Calculated properties

bare W(110), one impact of a neutral 5 eV F atom, incident along the normal, aimed at a point 0.1 Å from the highest W atom, on a line that passes 0.10 Å from W at the top and 1.48 Å from W 2.1 Å below the top, slab at 0 K, depths below the host's highest atom, negative above it; r2SCAN molecular dynamics (remark: one trajectory, not a mean); projectile depth at 41.4 fs: -2.85 angstrom